Computed values

A sheet of In2GaS4 (P3m1, #156) (layer count 2) was studied in PBE+D3(BJ), where its average distance from each atom to its closest neighbor equals 2.459 Å, its thickness between the outermost atoms equals 22.29 Å and its avg. interlayer spacing equals 12.62 Å. A (100)-oriented surface of MoCoNiSi6 (I4mm, #107) (5.5 Å slab) was studied in DFT (PBE) (remark: doubtful: the cell's symmetry or starting geometry may have kept it from a lower structure), where its surface energy per unit area equals 1.5 J m-2. Within DFT (PBEsol), the (001) surface of ZrS2 (P21/c) (12.4 Å film) is found to have an EA of 4.5 eV. The (11-20) surface of SrCd2Sb2 (P-3m1) (7.2 Å film) was studied in DFT (PBE), where its ionization potential (IP) equals 4.0 eV. SiGeN2O (P2_1, #4) was studied in SevenNet-0 (machine-learned potential), where its Hill-averaged shear modulus GH equals 68.08 GPa, its Young's modulus (Voigt–Reuss–Hill average) equals 165.3 GPa, its formation energy referenced to the Cmc21 phases of Si2N2O and Ge2N2O equals 2.515 meV atom⁻¹, its ν_VRH equals 0.214, its isotropic aggregate VP equals 7.172 km s⁻¹ and its transverse elastic wave velocity in the polycrystal equals 4.325 km s⁻¹. Within DFT (PBE), a (110)-oriented surface of ZrGeSi (F222, #22) (8.9 Å slab) is found to have a density of electronic states g(E) within roughly 0.4 eV on either side of the Fermi level of 0.576 states/eV per atom. A (0001)-oriented surface of α-quartz GeO2 (P3_121, #152) (9.4 Å slab) was studied in DFT-LDA, where its ionization potential (IP) equals 8.4 eV. Within DFT (PBE), a (100)-oriented surface of Cs2Se3 (Cmc2_1, #36) (4.1 Å slab) is found to have an average distance from each atom to its closest neighbor of 2.814 Å, a slab thickness d between the centres of the outermost atoms of 3.800 Å and a shortest interatomic distance d_min of 2.382 Å.